## 4H-carborundum in P6_3mc, hydrogen interstitial, 4H structure, charge state +1, electron-phonon scattering not included, defect density 1e20 cm^-3
HSE06 (partly with r²SCAN force constants) + T-matrix and Boltzmann transport results
remark: the same calculation in r2SCAN missed its lab check on dopants that give free carriers; the defect's scattering is probably a little low; rough, as an atom is too loosely held to be harmonic
mode-averaged phonon-defect scattering rate at 2 THz with only the interatomic force constants (IFCs) perturbed: 0.30 ns⁻¹
mode-averaged phonon-defect scattering rate at 3 THz with only the interatomic force constants (IFCs) perturbed: 2.7 ns⁻¹
mode-averaged phonon-defect scattering rate at 4 THz with only the interatomic force constants (IFCs) perturbed: 28 ns⁻¹
mode-averaged phonon-defect scattering rate at 6 THz with only the interatomic force constants (IFCs) perturbed: 100 ns⁻¹
mode-averaged phonon-defect scattering rate at 8 THz with only the interatomic force constants (IFCs) perturbed: 34 ns⁻¹
mode-averaged phonon-defect scattering rate at 12 THz with only the interatomic force constants (IFCs) perturbed: 60 ns⁻¹